{"formula": "tetragonal CuAuSn", "sg": "I4/mmm", "case": "+1% biaxial strain parallel to (001)", "xc": "PET-OMAD-S (machine-learned potential)", "wavenumber of the lowest-lying optical phonon at the Brillouin zone centre (negative if imaginary) [cm^-1]": 23.71}
{"formula": "Cs2RbTlCl4", "sg": "I4/mmm", "xc": "DFT-PBEsol", "average electronic part of the relative permittivity": 2.884, "orientationally averaged refractive index in the long-wavelength limit": 1.698, "n_e − n_o": -0.016}